Computed values

B2Al2NAsP2 (space group C2, #5) | PET-OMat-S (machine-learned potential) | formation energy -0.4 eV/atom
Cu2CdGeS2Se2 (space group Fmm2, #42) | DFT (PBEsol) (remark: without LO-TO splitting) | highest zone-center phonon 334 cm-1
Sc2Mn2Ni3Ru (space group Fmmm) | hybrid DFT (HSE06) | density of states within about 0.2 eV of the Fermi level 0.142 states/eV per atom | spin polarisation near the Fermi level 67.16 % | largest spin moment on one atom 4.200 μB
YInGe2O7 (space group C2, #5), +2% biaxial strain in the (001) plane | DFT (PBEsol) | static dielectric constant 11
KMgSbCl6 (space group P312) | r2SCAN+D3(BJ)-ATM (remark: without LO-TO splitting) | highest zone-center phonon 293 cm-1
LaRuIrB2 (space group I-4m2, #119), on the lattice of LaRuCoB2 | hybrid DFT (HSE06) | density of states within about 0.2 eV of the Fermi level 0.188 states/eV per atom
NbPt3 (space group Pm-3m), +0.5% biaxial strain in the (001) plane | BEEF-vdW | lowest optical phonon at the zone centre (negative if imaginary) 95.19 cm⁻¹
Mg2Zn2STe3 (space group Pmm2, #25) | DFT (r2SCAN) | lattice constant a 4.287 Å | lattice constant b 8.690 Å | lattice constant c 6.089 Å | density 4.350 g/cm³ | mean distance to the nearest neighbour 2.550 Å | mean distance from Te to its 4 nearest neighbours 2.708 Å
alpha-cadmium sulfate, at 4 GPa | M06-SX | calculated band gap 6.1 eV
HfTaPtSe6 (space group P3m1, #156) | r2SCAN+rVV10 | volume 23 Å³/atom
ordered Mg0.75Cd0.25Se (space group P-43m, #215) | PET-MAD-S 1.6 (machine-learned potential) | mean lattice thermal conductivity at 300 K 9.594 W/(m K) | mean lattice thermal conductivity at 300 K with a single isotope of each element 10.10 W/(m K)
L10 NiPd | r2SCAN+rVV10 | calculated band gap 0.0 eV
V3Pd2 (space group I4/mmm), on the lattice of V3Au2 | PET-OMat-S (machine-learned potential) | lowest optical phonon at the zone centre (negative if imaginary) 79.99 cm⁻¹
Ga4SiGeSe2 (space group I-4, #82) | PBEsol+D3(BJ) | electron effective mass 0.05 m_e
Sc2SbS (space group R3m, #160) | mBEEF | density of states within about 0.2 eV of the Fermi level 0.629 states/eV per atom | mean Fermi velocity 2.955 10⁵ m/s
B1-molybdenum mononitride | AM05 | density of states within about 0.4 eV of the Fermi level 0.780 states/eV per atom | highest zone-centre vibration of the computed cell 411.6 cm⁻¹